DFT results

| Formula | Space group | System | Method | Mean distance to the nearest neighbour [Å] | Distance between the film's outermost nuclei [Å] | Shortest distance between two atoms [Å] |
|---|---|---|---|---|---|---|
| Ti4InC2Sb | P-6m2 | (11-20) surface, 8.0 Å film | GGA-PBE | 2.272 | 7.595 | 2.001 |